Simulation summary

A Cl atom (bonded to Zr; one of 4 alike) of intact adsorbed ZrCl4 on (101̄0) surface of AlN with one OH group bound to each outermost aluminum atom and one hydrogen atom to each outermost nitrogen atom (θ = 1.08 nm⁻²) was studied in HSE06 ΔSCF on r²SCAN+rVV10 geometries (remark: not checked against measurements; the surface is metastable, as it has a lower form), where its core-level Cl 2p3/2 binding-energy shift (relative to Cl bonded to Zr in gaseous ZrCl4) equals -2.82 eV.

heavily doped InGaZnO₄ (R3m) in which 1.4×10²¹ tellurium atoms per cm³ replace 11.1% of the indium atoms (Ga/Zn layer-ordered crystal, periodic neutral dopants on C_s sites, pristine r2SCAN cell, no SOC) was studied in HSE06 on r²SCAN geometries (remark: not checked against measurements; another form is close in energy, and other methods may prefer it), where its dopant scattering potential for electrons (rms matrix element times cell volume, between states 0.73 Å⁻¹ apart and 1.51 eV from the band edge) equals 120 eV Å³.

an MFM capacitor at 0 V (ferroelectric: Pca21 Hf₀.₅Zr₀.₅O₂ (111), both electrodes: Ir (111)) (6 cation planes thick, ordered alloy, fcc Ir strained to fit the film, abrupt single-domain model, polarization counted from cubic fluorite, with 1/2 O removed and 1/2 N added for each outermost cation at its top interface, polarized toward the top interface) was studied in PBEsol on r²SCAN+rVV10 geometries (remark: the same calculation in HSE06 missed its lab check), where its electron barrier (interface that the polarization points away from) equals 1.80 eV, its electron barrier (interface that the polarization points toward) equals 1.49 eV, its hole barrier (interface that the polarization points away from) equals 2.21 eV and its hole barrier (interface that the polarization points toward) equals 2.52 eV.

Within PBEsol, a single Ru adatom on two layers of pseudomorphic Co on Rh(111) (remark: it's partly embedded in the top layer; functionals disagree on its spin; the added element's arrangement is assumed) is found to have a distance to the nearest Co atom (at its lowest site) of 2.26 Å, a height above the clean surface's outermost atom (at its lowest site) of 0.85 Å, a Bader charge (at its lowest site) of -0.19 e and a magnitude of its Hirshfeld spin moment (at its lowest site) of 0.94 μB.

Within B2GP-PLYP-D3(BJ)//ωB97X-D3(BJ), the gas-phase ion-pair formation e⁻ + InCl2(hfac) → InCl2⁺ + hfac⁻ + e⁻ (hfac: hexafluoroacetylacetonato) (remark: not checked against measurements) is found to have a thermochemical threshold energy at 0 K of 7.92 eV.

Within PBEsol, one Rh adatom at the A step of Pd(111), the step with a square microfacet (remark: the same calculation in r2SCAN+rVV10 missed its lab check on barriers; the adatom is metastable, as it's lower once it enters or rearranges the surface) is found to have a hopping barrier on the upper terrace of 0.081 eV, a hopping barrier along the step's foot of 0.688 eV, a barrier for descending the step by a hop, from its upper edge of 0.771 eV, a Ehrlich-Schwoebel barrier by a hop (descent saddle less terrace saddle) of 0.656 eV, a barrier for descending the step by exchange, from its upper edge of 0.136 eV and a Ehrlich-Schwoebel barrier by exchange (descent saddle less terrace saddle) of 0.021 eV.

the reaction IrCl(CO)3* → IrCl(CO)2* + CO* on Si-terminated IrSi(011) (axes b < a < c) precovered with 7.6 CH3 per nm² (lateral cell area: 1.57 nm²) was studied in optB88-vdW//rev-vdW-DF2 (remark: the same calculation in rev-vdW-DF2 missed its lab check on clean surfaces' barriers; the layer rearranges into a higher form than its reference, and a lower one may exist; it binds differently on the clean surface), where its energy of the transition state less that on the clean surface, both relative to the gas equals 3.27 eV.

Within r²SCAN ΔSCF on r²SCAN+rVV10 geometries, a C atom (bonded to 3 H and Al; C-Al 1.98 Å) of intact adsorbed AlMe2Cl on (101̄0)-oriented β-Si₃N₄ with surface concentrations of 4.5 × 10¹⁴ NH₂/cm² and 4.5 × 10¹⁴ NH/cm² (θ = 0.76 nm⁻²) (remark: not checked against measurements) is found to have a core-level C 1s binding-energy shift (relative to C bonded to 3 H and Al in gaseous AlMe2Cl) of -2.14 eV, an initial-state part of the C 1s shift (relative to C bonded to 3 H and Al in gaseous AlMe2Cl) of -1.01 eV and a final-state (screening) part of the C 1s shift (relative to C bonded to 3 H and Al in gaseous AlMe2Cl) of -1.13 eV.